compound  symmetry  system  theory  remark  result
stannite copper manganese tin selenide  I-42m  neutral copper-site vacancy (V_Cu), copper chemical potential at its upper limit  DFT (r2SCAN)  -  unrelaxed defect formation energy 0.52 eV
monoclinic HfO2  P21/c  La on Hf's site next to Zr on Hf's site  hybrid DFT (HSE06)  the host may rearrange around La_Hf(+2)  binding energy of the complex (isolated defects minus complex) for La_Hf^•• + Zr_Hf^× -> (La_Hf–Zr_Hf)^•• -0.02 eV